* CrMnB2 (No. 38): OFR2 V/N 8.2 Å³/atom
* Zr4IrGa (I422): PET-OMat-S (machine-learned potential) lowest zone-center optical phonon frequency (negative if imaginary) 60.68 cm^-1